First-principles data

alpha-cristobalite SiO₂ (101) surface carrying 4.9 × 10¹⁴ single silanols/cm², band of the C-C stretch of CH bonded to two C and Hf (the lower in wavenumber of 2 such; one mode per cell) at the reacting site after the step O-Hf(C5H5)(NMe2)(OH)* + H2O → O-Hf(C5H5)(OH)2* + HNMe2 (earlier: HfCp(NMe2)3 binds at O-H and loses NMe2 as HNMe2, then H2O replaces the grafted group's NMe2 with OH, releasing HNMe2), 1.6 nm² per periodic cell | PBEsol (remark: such values missed their lab check in r2SCAN+rVV10; the product may have lower forms) | harmonic vibrational wavenumber ν̃: 1133 cm-1
bare monoclinic HfO2(-111), band of the antisymmetric C-H stretch of CH3 bonded to N (the 3rd highest in wavenumber of 3 such; 2 modes per cell) at the reacting site after the step SiMe2(NMe2)2 → SiMe2(NMe2)* + NMe2*, 1.3 nm² cell | PBEsol (remark: such values missed their lab check in r2SCAN+rVV10; the product may have lower forms) | harmonic freq. (intensity-weighted avg.): 2861 cm-1
NH₂/NH-terminated β-Si₃N₄(0001) (6.0 NH₂ nm⁻², 6.0 NH nm⁻²), band of the Si-N stretch of NH2 bonded to Si (2 modes per cell) at the reacting site before the step N-H* + SiH3(NiPr2) → N-SiH3* + HNiPr2, 1.5 nm² per periodic cell | PBEsol (remark: such values missed their lab check in r2SCAN+rVV10) | harmonic freq. (intensity-weighted avg.): 826 cm-1